DFT results

Formula	Space group	Method	Average volume per atom [Å³/atom]
monoclinic Fe₅Co₄Ge	C2/m, No. 12	r2SCAN meta-GGA	11.6